First-principles data

| formula | symmetry | theory | result |
|---|---|---|---|
| cubic ZrHgF6 | #225 | r²SCAN | nearest-neighbour bond length d(Zr–F) 2.01 Å; nearest-neighbour bond length d(Hg–F) 2.29 Å |
| rhombohedral V2EuBa2O8 | #166 | r²SCAN | nearest-neighbour bond length d(V–O) 1.69 Å; nearest-neighbour bond length d(Ba–O) 2.51 Å; nearest-neighbour bond length d(Eu–O) 2.63 Å |
| orthorhombic TaAmN3 | #62 | r²SCAN | nearest-neighbour bond length d(Ta–N) 2.05 Å; nearest-neighbour bond length d(Am–N) 2.34 Å |
| orthorhombic Ta3PuO10 | #70 | r2SCAN+U | nearest-neighbour bond length d(Pu–O) 1.82 Å; nearest-neighbour bond length d(Ta–O) 1.83 Å |
| orthorhombic Au3Pd3Mg2 | #47 | r²SCAN | nearest-neighbour bond length d(Mg–Pd) 2.76 Å; nearest-neighbour bond length d(Pd–Au) 2.78 Å; smallest gold–gold separation d_min 2.83 Å |
| cubic PdTcZr2 | #225 | r²SCAN | nearest-neighbour bond length d(Zr–Pd) 2.86 Å; nearest-neighbour bond length d(Zr–Tc) 2.86 Å |
| monoclinic Pd3Te2 | #11 | r²SCAN | nearest-neighbour bond length d(Pd–Te) 2.64 Å |
| orthorhombic Ta2TiHfB4 | #25 | r²SCAN | smallest boron–boron separation d_min 1.85 Å; nearest-neighbour bond length d(Ti–B) 2.39 Å; nearest-neighbour bond length d(Ta–B) 2.40 Å; nearest-neighbour bond length d(Hf–B) 2.45 Å |
| orthorhombic Ni2ScY | #38 | r²SCAN | smallest nickel–nickel separation d_min 2.47 Å; nearest-neighbour bond length d(Sc–Ni) 2.67 Å; nearest-neighbour bond length d(Y–Ni) 2.77 Å |
| tetragonal PaAg3F8 | #139 | r²SCAN | nearest-neighbour bond length d(Pa–F) 2.22 Å; nearest-neighbour bond length d(Ag–F) 2.54 Å |
| monoclinic U2LaNa3Te6 | #12 | r2SCAN+rVV10 | nearest-neighbour bond length d(U–Te) 3.18 Å; nearest-neighbour bond length d(La–Te) 3.22 Å; nearest-neighbour bond length d(Na–Te) 3.22 Å |
| tetragonal BaLi2As2 | #139 | r²SCAN | smallest arsenic–arsenic separation d_min 2.53 Å; nearest-neighbour bond length d(Li–As) 2.67 Å; nearest-neighbour bond length d(Ba–As) 3.45 Å |